## pristine Cu(111), reaction 2 PC8H18O3* → PC8H18O2* + PC8H17O3* + HO* at a full inhibitor layer of octylphosphonic acid (bound by OctPO3H2 → PC8H18O3* + ½ H2; 5.4 per nm²), 1.48 nm² cell
transition-state theory on r2SCAN+rVV10 results
remark: this method missed its lab check on layers' densities and losses; a lower path may exist; faster ways of decomposing weren't searched; other bonds change too; the product can fall back, so it assumes a further step that takes 1 s; the products may lie far above their lowest places; with estimated vibrations
log10 of the net turnover frequency in s⁻¹ at 150 °C, neglecting competing reactions: -23.4
log10 of the net turnover frequency in s⁻¹ at 250 °C, neglecting competing reactions: -18.9
log10 of the net turnover frequency in s⁻¹ at 350 °C, neglecting competing reactions: -15.9
log10 of the net turnover frequency in s⁻¹ at 450 °C, neglecting competing reactions: -13.7

## clean TiN(100) surface, reaction SiMe2(C2H4CF3)(NMe2) → SiMe2(C2H4CF3)* + NMe2* (SiMe2(C2H4CF3)(NMe2) = (dimethylamino)dimethyl(3,3,3-trifluoropropyl)silane), 1.16 nm² cell, gas at 10 Pa
transition-state theory on r2SCAN+rVV10 results
remark: this method missed its lab check on sticking probabilities; the product can fall back, so it assumes a further step that takes 1 s; with estimated vibrations
log10 of the net turnover frequency in s⁻¹ at 150 °C, neglecting competing reactions: -8.9
log10 of the net turnover frequency in s⁻¹ at 250 °C, neglecting competing reactions: -10.5
log10 of the net turnover frequency in s⁻¹ at 350 °C, neglecting competing reactions: -11.6
log10 of the net turnover frequency in s⁻¹ at 450 °C, neglecting competing reactions: -12.3

## amorphous SiO₂ with 4.1 OH/nm², reaction O-[C10H23Si]* + HfCl4 → O-HfCl3* + [C10H23Si]Cl at a full inhibitor layer of (dimethylamino)dimethyl(octyl)silane (bound by SiMe2(nOct)(NMe2) + H* → SiC10H23* + C2H7N; 2.8 per nm²), 1.45 nm² cell, gas at 10 Pa
transition-state theory on optB88-vdW//r2SCAN+rVV10 results
remark: not checked against measurements; an unconfirmed saddle; one patch of a glass that a learned potential made; the slab has a lower form; with estimated vibrations
log10 of the net turnover frequency in s⁻¹ at 150 °C, neglecting competing reactions: -19.7
log10 of the net turnover frequency in s⁻¹ at 250 °C, neglecting competing reactions: -16.1
log10 of the net turnover frequency in s⁻¹ at 350 °C, neglecting competing reactions: -13.7

## Ru(0001)-(2×2)-O (0.25 ML, hcp sites), reaction HfCl4 → HfCl3* + Cl* at a full inhibitor layer of aniline (bound by aniline → C6H6N* + ½ H2; 4.0 per nm²), 1.76 nm² cell, gas at 10 Pa
transition-state theory on optB88-vdW//r2SCAN+rVV10 results
remark: not checked against measurements; an inhibitor lifts off the surface, over an unknown barrier; from a constrained structure, not a true saddle; includes a rearrangement of the surface; other bonds change too; the inhibitors move aside, over an unknown barrier; the product can fall back, so it assumes a further step that takes 1 s; the top may be a constrained point on the way into the layer; with estimated vibrations
log10 of the net turnover frequency in s⁻¹ at 150 °C, neglecting competing reactions: -7.2
log10 of the net turnover frequency in s⁻¹ at 250 °C, neglecting competing reactions: -6.3
log10 of the net turnover frequency in s⁻¹ at 350 °C, neglecting competing reactions: -7.3

## silicon (100)-(2×1) surface in which every dimer carries one NH₂ group and one hydrogen atom (NH₂ always on the same side of the row), reaction Si-H* + MoCl5 → Si-Cl* + MoHCl4 at a full inhibitor layer of butanethiol (bound by BuSH + NH2* → C4H9S* + NH3; 3.4 per nm²), 1.18 nm² cell, gas at 10 Pa
transition-state theory on optB88-vdW//r2SCAN+rVV10 results
remark: not checked against measurements; from a constrained structure, not a true saddle; the true top may be higher; with estimated vibrations
log10 of the net turnover frequency in s⁻¹ at 250 °C, neglecting competing reactions: 0.2
log10 of the net turnover frequency in s⁻¹ at 400 °C, neglecting competing reactions: -0.3
log10 of the net turnover frequency in s⁻¹ at 550 °C, neglecting competing reactions: -0.6

## amorphous HfO₂ with 6.7 OH/nm², reaction [C4H9S]* + HfCpCl3 → Cl* + [C4H9S]Hf(C5H5)Cl2 (HfCpCl3 = trichloro(cyclopentadienyl)hafnium) at a full inhibitor layer of butanethiol (bound by BuSH + OH* → C4H9S* + H2O; 3.3 per nm²), 1.19 nm² cell, gas at 10 Pa
transition-state theory on HSE06-D3(BJ)//r2SCAN+rVV10 results
remark: not checked against measurements; from a constrained structure, not a true saddle; in the adsorbed product the ligand only bridges to the surface; one patch of a glass that a learned potential made; the constraint may raise the top; the products lie above the transition state; with estimated vibrations
log10 of the net turnover frequency in s⁻¹ at 150 °C, neglecting competing reactions: -1.6
log10 of the net turnover frequency in s⁻¹ at 250 °C, neglecting competing reactions: 0.9
log10 of the net turnover frequency in s⁻¹ at 350 °C, neglecting competing reactions: 0.7

## W(110), with half a layer of O in threefold hollows (2×1), reaction C3H9Si* → CH3* + C2H6Si* at a full inhibitor layer of (dimethylamino)trimethylsilane (bound by SiMe3(NMe2) → SiC3H9* + C2H6N*; 1.2 per nm²), 1.70 nm² cell
transition-state theory on rev-vdW-DF2//r2SCAN+rVV10 results
remark: r2SCAN+rVV10 missed its lab check on layers' densities and losses; faster ways of decomposing weren't searched; the product can fall back, so it assumes a further step that takes 1 s; the products may lie far above their lowest places; with estimated vibrations
log10 of the net turnover frequency in s⁻¹ at 150 °C, neglecting competing reactions: -8.1
log10 of the net turnover frequency in s⁻¹ at 250 °C, neglecting competing reactions: -5.8
log10 of the net turnover frequency in s⁻¹ at 350 °C, neglecting competing reactions: -5.0
log10 of the net turnover frequency in s⁻¹ at 450 °C, neglecting competing reactions: -4.4

## a-Al₂O₃ (F coverage: 7.2 nm⁻²), reaction F* + HfCl4 → Cl* + HfFCl3 at a full inhibitor layer of aniline (bound by aniline → aniline*; 0.9 per nm²), 1.11 nm² cell, gas at 10 Pa
transition-state theory on HSE06-D3(BJ)//r2SCAN+rVV10 results
remark: not checked against measurements; in the adsorbed product the ligand only bridges to the surface; one patch of a glass that a learned potential made; the slab has a lower form; with estimated vibrations
log10 of the net turnover frequency in s⁻¹ at 150 °C, neglecting competing reactions: 2.4
log10 of the net turnover frequency in s⁻¹ at 250 °C, neglecting competing reactions: 4.1
log10 of the net turnover frequency in s⁻¹ at 350 °C, neglecting competing reactions: 4.0